- Ga₄CO₄ (I-4, no. 82): HSE06 calculated band gap Eg 3.47 eV
- NiPtCu₈ (P4/m, no. 83), -0.8% equibiaxial strain in (001): r2SCAN (remark: without LO-TO splitting) highest optical phonon frequency at Γ 250 cm^-1